Computed values

Q: What does r2SCAN give for a tetragonal Sc$_4$PdGa$_3$(110) slab (space group P4/mmm, tetragonal) (11.7 Å thick film)?
A: The average DOS within approximately ±0.2 eV of the Fermi level is 0.623 states/eV per atom.

Task: estimate the r2SCAN result for rhombohedral InBP$_2$ (space group R3m, rhombohedral).
Answer: average DOS within approximately ±0.4 eV of the Fermi level 0.059 states/eV per atom

Q: What does PBEsol give for orthorhombic BaHfS$_3$ (space group Cmcm, orthorhombic)?
A: The electron effective mass is 0.42 m_0.

Task: estimate the rVV10 result for triclinic Ge$_4$Sb$_4$S$_5$Te$_5$ (space group P1, triclinic).
Answer: cell length a 4.112 angstrom, unit-cell parameter b 7.073 angstrom and c-axis length 17.74 angstrom

Task: estimate the DSH result for trigonal Ba$_3$NiGe$_2$O$_8$ (space group P$\bar{3}$m1, trigonal).
Answer: computed energy separation between the highest filled and lowest empty states 6.715 eV and max. atomic spin moment m$_s$ 1.869 μB

Task: estimate the r2SCAN result for a substitutional Bi impurity at the Sn site in hexagonal Y$_{10}$In$_3$Sn$_3$ (space group P$\bar{6}$2m, hexagonal) (1 of 6 replaced).
Answer: cell length a 8.974 angstrom, c-axis length 6.690 angstrom, mean dopant–neighbour distance over the 11 closest atoms 3.427 angstrom and volume change per atom 0.141 %

Task: estimate the HISS result for a tetragonal Mg$_5$Rh$_4$In(110) slab (space group P4/mmm, tetragonal) (4.4 Å thick film) (remark: doubtful: it includes the strain energy of another functional's geometry).
Answer: surface energy per unit area 1.52 J/m²

Q: What does r2SCAN give for hexagonal NiPo (space group P6$_3$/mmc, hexagonal)?
A: The average DOS within approximately ±0.4 eV of the Fermi level is 0.614 states/eV per atom.

Task: estimate the HSE06 result for a monoclinic InGa$_4$Al(100) slab (space group C2/m, monoclinic) (10.2 Å thick film).
Answer: computed E$_g$ 0.00 eV

Task: estimate the PBEsol result for trigonal RaSr$_2$S$_3$ (space group P$\bar{3}$m1, trigonal).
Answer: lowest q = 0 optical phonon frequency ν$_{opt}$ (minus sign if imaginary) 63.55 cm-1

Task: estimate the SevenNet-l3i5 (machine-learned potential) result for tetragonal Fe$_{12}$ZnInGe$_2$ (space group I4/mmm, tetragonal).
Answer: bulk elastic modulus 181 GPa

Q: What does PBEsol give for orthorhombic MnFe$_2$Co$_3$ (space group Cmmm, orthorhombic)?
A: The total magnetic moment per atom is 2.01 μB/atom.

Task: estimate the MN15 result for a neutral missing Al atom (site 1 of 4) in trigonal ScInAl$_2$N$_4$ (space group P3m1, trigonal) (48-site supercell) (remark: doubtful: the cell, or its vacuum, may be too small for this result).
Answer: computed largest energy gap near the Fermi level 2.035 eV and computed energy separation between the highest filled and lowest empty states 2.035 eV

Task: estimate the HSE06 result for a tetragonal Sc$_2$PdSi$_2$(100) slab (space group P4/mbm, tetragonal) (12.6 Å thick film).
Answer: workfunction 3.64 eV

Task: estimate the PBEsol result for a neutral P antisite on the Ga site (site 1 of 3) in orthorhombic Ga$_3$Al$_2$P$_4$Sb (space group Imm2, orthorhombic) (vs. pure elements, 50 atoms/cell).
Answer: formation energy 2.49 eV

Q: What does HSE06 give for a substitutional Sb impurity at the Nb site in monoclinic Ta$_6$Nb$_2$CN$_3$ (space group P2/m, monoclinic) (1 of 4 replaced)?
A: The average DOS within approximately ±0.4 eV of the Fermi level is 0.352 states/eV per atom.

Q: What does r2SCAN give for a neutral missing Zr atom (site 1 of 4) in rhombohedral Zr$_7$CrN$_8$ (space group R$\bar{3}$m, rhombohedral) (48-site supercell)?
A: The mean outward relaxation of the nearest neighbours around the defect is 0.091 angstrom and the maximum displacement of a host atom from its unrelaxed position is 0.097 angstrom.

Task: estimate the MS2 result for a neutral missing Os atom in monoclinic RuOsSe$_4$ (space group P2/m, monoclinic) (vs. pure elements, 24 atoms/cell) (remark: doubtful: it includes the strain energy of another functional's geometry).
Answer: formation energy 1.20 eV

Q: What does r2SCAN give for Sb substituting for S in Cu2Al2STe3 (space group C2) (1 in 4)?
A: The ΔE$_{sub}$ is 2.24 eV.

Task: estimate the HISS result for triclinic Cu$_2$ZnSnS$_3$Se (space group P1, triclinic).
Answer: computed largest energy gap near the Fermi level 1.919 eV and computed energy separation between the highest filled and lowest empty states 1.919 eV

Q: What does r2SCAN give for tetragonal CrGa$_3$ (space group P4$_2$/mnm, tetragonal)?
A: The cell length a is 6.148 angstrom and the c-axis length is 7.066 angstrom.

Task: estimate the r2SCAN result for an orthorhombic CdSe(100) slab (space group Pmmn, orthorhombic) (8.6 Å thick film).
Answer: ionization potential (IP) 6.10 eV
In experiments on CdSe (wurtzite, P63mc), the ionisation energy is 6.62 eV (photothreshold).

Q: What does rMS-RPBEl give for a slab model of the (0001) surface of Ti$_2$VMo$_2$ (approximately 14 Å thick, indexed in the ordered unit cell, with Hf on the outermost Ti sites)?
A: The average DOS within approximately ±0.2 eV of the Fermi level is 1.095 states/eV per atom.

Task: estimate the r2SCAN result for B substituting for Ga in zinc-blende GaN (space group F-43m) (1 in 16).
Answer: cell length a 4.442 angstrom, mean dopant–neighbour distance over the 4 closest atoms 1.654 angstrom and volume change per atom -3.648 %